Computed values

According to r²SCAN+U, GeVBr2Cl2 [I212121] has a ρ of 3.51 g/cm^3.